First-principles data

PET-MAD, anharmonic (SCPH), on a structure that the potential relaxed and DFT didn't run on Ba₃ZnON₂ in P4/mmm, temperature: 600 finished: minimum static SCPH frequency in the supercell at 600 K with a machine-learning interatomic potential = 22 1/cm, SCPH static frequency of the lowest cell-doubling phonon at 600 K with an MLIP = 22 1/cm, static frequency of the lowest Γ-point optical phonon at 600 K from SCPH with a machine-learned potential = 57 1/cm, degree of anharmonicity at 600 K with zero-point vibrations included (SCPH, ML potential) = 0.357, SCPH atomic volume at 600 K using a machine learning interatomic potential = 22.49 Å3/atom, vibrational free energy F_vib at T = 600 K (SCPH, ML potential) = -156.2 meV atom⁻¹
PET-OMat, anharmonic (SCPH), on a structure that the potential relaxed and DFT didn't run on Mn₃As in Cmcm, temperature: 600 finished: minimum static SCPH frequency in the supercell at 600 K with a machine-learning interatomic potential = 17 1/cm, SCPH static frequency of the lowest cell-doubling phonon at 600 K with an MLIP = 25 1/cm, static frequency of the lowest Γ-point optical phonon at 600 K from SCPH with a machine-learned potential = 86 1/cm, degree of anharmonicity at 600 K with zero-point vibrations included (SCPH, ML potential) = 0.34, SCPH atomic volume at 600 K using a machine learning interatomic potential = 13.38 Å3/atom, vibrational free energy F_vib at T = 600 K (SCPH, ML potential) = -126.5 meV atom⁻¹